Simulation summary

Pb5 S1 Te5 Zn1 in P3m1 by r2SCANh => computed band gap 1.16 eV
As2 Cd1 Ge1 in Amm2 by HSE06 => computed band gap 0.00 eV; vs experiment: As2 Cd1 Ge1 (I-42d): band gap = 0.53 eV (0 K)
As1 B2 Sb1 in Cm by PBEsol0 => computed band gap 1.91 eV
C1 Cr5 Ge3 in P63/mcm by MVS => computed band gap 0.00 eV
C22H16N2 in P21/c by HSE06+D3 => computed band gap 2.73 eV
La1 Na2 Se4 Y1 in P2/m by r2SCAN0 => computed band gap 3.73 eV
VCrFe4 in F-43m by PBEsol (remark: doubtful) => computed band gap 0.00 eV
I2 O1 Th1 in R3m by rev-vdW-DF2 => computed band gap 1.45 eV
C1 N4 Si2 in Aea2, ε_biax = -4.5% in the (010) plane, all other strains zero by GFN1-xTB (tight binding) => computed band gap 3.75 eV
MoS3 in Pnma, +2.4% biaxial strain in the (001) plane by rev-vdW-DF2 => computed band gap 0.66 eV
Ga1 Mg1 Pd2 in Fm-3m by MS1 => computed band gap 0.00 eV
tetragonal KNbO3 by HSE06 => computed band gap 2.95 eV